HSE06 predicts that Ga-site Mn paired with Ga-site Li in wurtzite GaN (space group P6_3mc) (charge -2, spin 2, about Cs symmetry, nucleus: Li with 4 N at 2.02 to 2.16 Å, part of the defect, 3.07 Å from the atom with the most spin) has a contact hyperfine coupling to the lithium-7 nucleus of 0.08 MHz, an anisotropic ⁷Li hyperfine constant b (A∥ = a + 2b) of 1.03 MHz, a ⁷Li quadrupolar coupling constant C_Q of -0.10 MHz and a spin density integrated over the atom's Voronoi cell of -0.002 electrons.